Within r²SCAN, InGa3P4 (P3m1) ((10-10)-plane biaxial strain: -2.4%) (remark: doubtful) is found to have a ⟨ε∞⟩ of 9.180 and a n∞ (orientational average) of 3.030.
Within GGA-PBEsol, Ba4NiZn (P4/mmm) is found to have an atomic volume of 36.9 Å³ per atom.